Calculated properties

Crystal  System  Functional  Remark  Energy barrier for the domain wall to step through the defect in the easier direction [eV]  Harder-direction activation barrier for a domain-wall step across the defect [eV]  E_a for domain-wall motion past the defect (overall, easy direction) [eV]  E_a for domain-wall motion past the defect (overall, hard direction) [eV]
Si in place of Hf at the 180° domain wall on (010) in polar orthorhombic (Pca21) HfO2  with the tetragonal pattern reversed and the polar layers in register, which is locally Pbca, at -2% biaxial strain across the polar axis, charge 0, defect at (0, 0, 0) of the non-polar parent's cell, one defect per 52 Å² of wall, wall moving with oxygen crossing the cation plane  PBEsol on r2SCAN+rVV10 geometries  not checked against measurements; a lower path may be missing  0.355  0.691  1.019  1.035